At the DFT-r2SCAN level, an In atom (bonded to 5 O; 3.28 Å from the defect) at interstitial H (charge -1; as H on metal; nearest metals Zn at 1.6 Å, In at 1.9 Å, Zn at 2.6 Å, Ga at 3.0 Å and In at 3.3 Å) in non-crystalline InGaZnO4 (remark: not checked against measurements; a learned potential made the glass; usually not the lowest form at this charge; without the cell's charged background, about 0.2 eV higher per unit of positive charge; with the core hole its sign may differ) shows an initial-state In 1s binding-energy shift (relative to its element's mean in the defect-free film) of 0.01 eV and an initial-state In 1s binding-energy shift (relative to the same atom without the defect) of -0.06 eV.
At the DFT-r2SCAN level, an In atom (bonded to 4 O; to 5 O without the defect; 2.45 Å from the defect) at an O vacancy (charge +2; the missing O was bonded to 4 In; nearest metals In at 2.2 Å, In at 2.5 Å, In at 2.6 Å, In at 2.6 Å and Zn at 2.9 Å) in a-In-Zn-O (cation ratio In:Zn = 1:3) (remark: not checked against measurements; a learned potential made the glass; without the cell's charged background, about 0.2 eV higher per unit of positive charge; with the core hole its sign may differ) shows an initial-state In 1s binding-energy shift (relative to its element's mean in the defect-free film) of 0.63 eV and an initial-state In 1s binding-energy shift (relative to the same atom without the defect) of 0.41 eV.
According to DFT-r2SCAN, an In atom (bonded to 5 O and 1 H; to 6 O without the defect; 2.22 Å from the defect) at an O vacancy holding one H (charge +1; as H on metal; the missing O was bonded to 3 In; nearest metals In at 2.0 Å, In at 2.1 Å, In at 2.2 Å, In at 3.2 Å and Ga at 3.6 Å) in non-crystalline In–Ga–Zn oxide with [In]:[Ga]:[Zn] = 3:1:1 (remark: not checked against measurements; a learned potential made the glass; without the cell's charged background, about 0.2 eV higher per unit of positive charge; with the core hole its sign may differ) has an initial-state In 1s binding-energy shift (relative to its element's mean in the defect-free film) of 0.18 eV and an initial-state In 1s binding-energy shift (relative to the same atom without the defect) of 0.61 eV.
At the DFT-r2SCAN level, an In atom (bonded to 6 O; 2.77 Å from the defect) at interstitial H (charge -1; as H on metal; nearest metals Ga at 1.8 Å, In at 1.8 Å, Zn at 2.5 Å, In at 2.8 Å and Ga at 2.8 Å) in non-crystalline In–Ga–Zn oxide with [In]:[Ga]:[Zn] = 4:2:3 (remark: not checked against measurements; a learned potential made the glass; usually not the lowest form at this charge; without the cell's charged background, about 0.2 eV higher per unit of positive charge; with the core hole its sign may differ) shows an initial-state In 1s binding-energy shift (relative to its element's mean in the defect-free film) of -0.17 eV and an initial-state In 1s binding-energy shift (relative to the same atom without the defect) of 0.07 eV.
At the DFT-r2SCAN level, an In atom (with a share of the trapped electrons; neighbours O at 2.14, 2.19, 2.41 and 2.44 Å; nearest metal Ga at 2.98 Å; 1.62 Å from the defect) at an O vacancy (charge 0; the missing O was bonded to 1 In and 2 Ga; nearest metals In at 1.6 Å, Ga at 1.7 Å, Ga at 2.9 Å, In at 3.1 Å and Zn at 3.4 Å) in non-crystalline In–Ga–Zn oxide with [In]:[Ga]:[Zn] = 1:2:1 (remark: not checked against measurements; a learned potential made the glass; includes a lasting rearrangement of the glass; with the core hole its sign may differ) shows an initial-state In 1s binding-energy shift (relative to its element's mean in the defect-free film) of 0.13 eV and an initial-state In 1s binding-energy shift (relative to the same atom without the defect) of -0.28 eV.
According to DFT-r2SCAN, an In atom (bonded to 5 O; 3.27 Å from the defect) at an O vacancy holding two H (charge 0; as two H on metals; the missing O was bonded to 4 In; nearest metals In at 2.2 Å, In at 2.2 Å, In at 2.2 Å, In at 2.3 Å and In at 3.7 Å) in non-crystalline In–Ga–Zn oxide with [In]:[Ga]:[Zn] = 4:1:1 (remark: not checked against measurements; a learned potential made the glass; includes a lasting rearrangement of the glass; with the core hole its sign may differ) has an initial-state In 1s binding-energy shift (relative to its element's mean in the defect-free film) of 0.45 eV and an initial-state In 1s binding-energy shift (relative to the same atom without the defect) of -0.08 eV.
According to DFT-r2SCAN, an In atom (bonded to 6 O; to 5 O without the defect; 3.48 Å from the defect) at an O vacancy (charge +2; the missing O was bonded to 1 In and 2 Ga; nearest metals Ga at 2.3 Å, Ga at 2.4 Å, In at 2.4 Å, Ga at 3.1 Å and Ga at 3.1 Å) in a-In-Ga-O (cation ratio In:Ga = 2:1) (remark: not checked against measurements; a learned potential made the glass; the structure isn't a minimum in HSE06; includes a lasting rearrangement of the glass; without the cell's charged background, about 0.2 eV higher per unit of positive charge; with the core hole its sign may differ) has an initial-state In 1s binding-energy shift (relative to its element's mean in the defect-free film) of 0.48 eV and an initial-state In 1s binding-energy shift (relative to the same atom without the defect) of -0.11 eV.
At the DFT-r2SCAN level, an In atom (bonded to 5 O; to 6 O without the defect; 2.31 Å from the defect) at an O vacancy (charge +2; the missing O was bonded to 2 In, 1 Ga and 1 Zn; nearest metals Zn at 1.9 Å, In at 2.3 Å, In at 2.5 Å, Ga at 2.5 Å and Ga at 3.6 Å) in non-crystalline In–Ga–Zn oxide with [In]:[Ga]:[Zn] = 10:1:1 (remark: not checked against measurements; a learned potential made the glass; without the cell's charged background, about 0.2 eV higher per unit of positive charge; with the core hole its sign may differ) shows an initial-state In 1s binding-energy shift (relative to its element's mean in the defect-free film) of 0.74 eV and an initial-state In 1s binding-energy shift (relative to the same atom without the defect) of 0.56 eV.
According to DFT-r2SCAN, an In atom (bonded to 6 O; 3.22 Å from the defect) at an O vacancy holding two H (charge 0; as two H on metals; the missing O was bonded to 1 In and 2 Ga; nearest metals Ga at 1.8 Å, In at 2.1 Å, Ga at 2.5 Å, Zn at 3.3 Å and Ga at 3.4 Å) in non-crystalline In–Ga–Zn oxide with [In]:[Ga]:[Zn] = 2:3:1 (remark: not checked against measurements; a learned potential made the glass; with the core hole its sign may differ) has an initial-state In 1s binding-energy shift (relative to its element's mean in the defect-free film) of 0.00 eV and an initial-state In 1s binding-energy shift (relative to the same atom without the defect) of 0.04 eV.
At the DFT-r2SCAN level, an In atom (bonded to 5 O; 2.50 Å from the defect) at interstitial H (charge -1; as H on metal; nearest metals Zn at 1.7 Å, Zn at 1.7 Å, In at 2.5 Å, Ga at 3.0 Å and Zn at 3.2 Å) in non-crystalline In–Ga–Zn oxide with [In]:[Ga]:[Zn] = 2:1:1 (remark: not checked against measurements; a learned potential made the glass; usually not the lowest form at this charge; without the cell's charged background, about 0.2 eV higher per unit of positive charge; with the core hole its sign may differ) shows an initial-state In 1s binding-energy shift (relative to its element's mean in the defect-free film) of -0.37 eV and an initial-state In 1s binding-energy shift (relative to the same atom without the defect) of -0.14 eV.
At the DFT-r2SCAN level, an In atom (bonded to 5 O; 3.14 Å from the defect) at an O vacancy holding one H (charge +1; as H on metal; the missing O was bonded to 1 In, 1 Ga and 1 Zn; nearest metals In at 1.8 Å, Zn at 2.5 Å, Ga at 2.6 Å, In at 3.2 Å and Zn at 3.4 Å) in non-crystalline In–Ga–Zn oxide with [In]:[Ga]:[Zn] = 1:1:4 (remark: not checked against measurements; a learned potential made the glass; without the cell's charged background, about 0.2 eV higher per unit of positive charge; with the core hole its sign may differ) shows an initial-state In 1s binding-energy shift (relative to its element's mean in the defect-free film) of 0.48 eV and an initial-state In 1s binding-energy shift (relative to the same atom without the defect) of 0.12 eV.
At the DFT-r2SCAN level, an In atom (bonded to 6 O; 3.47 Å from the defect) at an O vacancy holding one H (charge +1; as H on metal; the missing O was bonded to 1 In and 3 Zn; nearest metals Zn at 1.9 Å, Zn at 2.0 Å, Zn at 2.2 Å, In at 2.4 Å and Zn at 3.0 Å) in a-In-Zn-O (cation ratio In:Zn = 1:1) (remark: not checked against measurements; a learned potential made the glass; without the cell's charged background, about 0.2 eV higher per unit of positive charge; with the core hole its sign may differ) shows an initial-state In 1s binding-energy shift (relative to its element's mean in the defect-free film) of -0.07 eV and an initial-state In 1s binding-energy shift (relative to the same atom without the defect) of 0.13 eV.
According to DFT-r2SCAN, an In atom (bonded to 5 O and 1 H; to 6 O without the defect; 2.06 Å from the defect) at an O vacancy holding one H (charge +1; as H on metal; the missing O was bonded to 4 In; nearest metals In at 1.9 Å, In at 2.2 Å, In at 2.3 Å, In at 2.5 Å and In at 3.7 Å) in non-crystalline In2O3 (remark: not checked against measurements; a learned potential made the glass; without the cell's charged background, about 0.2 eV higher per unit of positive charge; with the core hole its sign may differ) has an initial-state In 1s binding-energy shift (relative to its element's mean in the defect-free film) of 0.07 eV and an initial-state In 1s binding-energy shift (relative to the same atom without the defect) of 0.43 eV.
At the DFT-r2SCAN level, an In atom (bonded to 6 O; 3.59 Å from the defect) at an O vacancy (charge 0; the missing O was bonded to 1 In and 3 Zn; nearest metals In at 1.5 Å, Zn at 1.8 Å, Zn at 1.9 Å, Zn at 2.6 Å and Zn at 3.0 Å) in non-crystalline In–Ga–Zn oxide with [In]:[Ga]:[Zn] = 5:1:6 (remark: not checked against measurements; a learned potential made the glass; with the core hole its sign may differ) shows an initial-state In 1s binding-energy shift (relative to its element's mean in the defect-free film) of -0.41 eV and an initial-state In 1s binding-energy shift (relative to the same atom without the defect) of -0.07 eV.
At the DFT-r2SCAN level, an In atom (bonded to 6 O; to 5 O without the defect; 3.90 Å from the defect) at an O vacancy holding two H (charge 0; as two H on metals; the missing O was bonded to 2 In, 1 Ga and 1 Zn; nearest metals Zn at 1.9 Å, In at 2.2 Å, Ga at 2.3 Å, In at 2.6 Å and Zn at 3.1 Å) in amorphous In-Ga-Zn oxide (In:Ga:Zn = 2:1:2) (remark: not checked against measurements; a learned potential made the glass; includes a lasting rearrangement of the glass; with the core hole its sign may differ) shows an initial-state In 1s binding-energy shift (relative to its element's mean in the defect-free film) of -0.23 eV and an initial-state In 1s binding-energy shift (relative to the same atom without the defect) of -0.32 eV.
At the DFT-r2SCAN level, an In atom (bonded to 6 O; 3.72 Å from the defect) at interstitial H (charge -1; as H on metal; nearest metals In at 1.8 Å, Ga at 2.0 Å, Ga at 2.6 Å, Zn at 2.8 Å and In at 3.4 Å) in non-crystalline In–Ga–Zn oxide with [In]:[Ga]:[Zn] = 5:1:3 (remark: not checked against measurements; a learned potential made the glass; usually not the lowest form at this charge; without the cell's charged background, about 0.2 eV higher per unit of positive charge; with the core hole its sign may differ) shows an initial-state In 1s binding-energy shift (relative to its element's mean in the defect-free film) of -0.19 eV and an initial-state In 1s binding-energy shift (relative to the same atom without the defect) of 0.03 eV.
According to DFT-r2SCAN, an In atom (bonded to 6 O; 3.94 Å from the defect) at interstitial H (charge -1; as H on metal; nearest metals Zn at 1.6 Å, Zn at 1.9 Å, Zn at 2.8 Å, Zn at 3.0 Å and In at 3.1 Å) in non-crystalline In–Ga–Zn oxide with [In]:[Ga]:[Zn] = 2:1:3 (remark: not checked against measurements; a learned potential made the glass; the structure isn't a minimum in HSE06; usually not the lowest form at this charge; without the cell's charged background, about 0.2 eV higher per unit of positive charge; with the core hole its sign may differ) has an initial-state In 1s binding-energy shift (relative to its element's mean in the defect-free film) of 0.26 eV and an initial-state In 1s binding-energy shift (relative to the same atom without the defect) of -0.01 eV.
At the DFT-r2SCAN level, an In atom (bonded to 6 O; to 5 O without the defect; 2.84 Å from the defect) at interstitial H (charge +1; as a hydroxyl; nearest metals In at 2.7 Å, In at 2.8 Å, In at 2.8 Å, Ga at 3.0 Å and In at 3.2 Å) in amorphous In-Ga oxide (In:Ga = 3:1) (remark: not checked against measurements; a learned potential made the glass; includes a lasting rearrangement of the glass; without the cell's charged background, about 0.2 eV higher per unit of positive charge; with the core hole its sign may differ) shows an initial-state In 1s binding-energy shift (relative to its element's mean in the defect-free film) of -0.34 eV and an initial-state In 1s binding-energy shift (relative to the same atom without the defect) of -0.05 eV.
According to DFT-r2SCAN, an In atom (bonded to 5 O; to 6 O without the defect; 2.66 Å from the defect) at an O vacancy (charge +2; the missing O was bonded to 1 In and 3 Zn; nearest metals Zn at 2.0 Å, Zn at 2.0 Å, Zn at 2.3 Å, In at 2.7 Å and In at 3.3 Å) in a-In-Zn-O (cation ratio In:Zn = 2:1) (remark: not checked against measurements; a learned potential made the glass; without the cell's charged background, about 0.2 eV higher per unit of positive charge; with the core hole its sign may differ) has an initial-state In 1s binding-energy shift (relative to its element's mean in the defect-free film) of 0.01 eV and an initial-state In 1s binding-energy shift (relative to the same atom without the defect) of 0.41 eV.
According to DFT-r2SCAN, an In atom (bonded to 5 O and 1 H; to 6 O without the defect; 2.29 Å from the defect) at an O vacancy holding two H (charge +2; as one H on metal and a hydroxyl; the missing O was bonded to 2 In and 1 Ga; nearest metals In at 2.1 Å, In at 2.4 Å, Ga at 2.4 Å, Ga at 3.2 Å and Zn at 3.5 Å) in amorphous In-Ga-Zn oxide (In:Ga:Zn = 3:1:2) (remark: not checked against measurements; a learned potential made the glass; without the cell's charged background, about 0.2 eV higher per unit of positive charge; with the core hole its sign may differ) has an initial-state In 1s binding-energy shift (relative to its element's mean in the defect-free film) of 0.37 eV and an initial-state In 1s binding-energy shift (relative to the same atom without the defect) of 0.27 eV.
At the DFT-r2SCAN level, an In atom (neighbours O at 2.08, 2.15, 2.16, 2.24, 2.25 and 2.31 Å; nearest metal In at 3.17 Å) in a-In-Ga-O (cation ratio In:Ga = 1:1) (defect-free, melt-quenched sample 3) (remark: not checked against measurements; a learned potential made the glass) shows an initial-state In 1s binding-energy shift (relative to its element's mean in the defect-free film) of -0.15 eV.